DFT results

[LDA on r²SCAN+rVV10 geometries] ferroelectric o-phase (Pca21) Hf0.5Zr0.5O2 (001) layer between two grounded Ti-terminated TiN (111) contacts, 8 cation planes thick, ordered alloy, rock-salt TiN strained to fit the film, abrupt single-domain model, polarization counted from cubic fluorite, with Nb in place of the metal of the electrode's first plane at its top interface, polarized toward the top interface (remark: not checked against measurements; the reference film became distorted at an interface): change in the top-interface n-type Schottky barrier height relative to the unmodified interface = 1.25 eV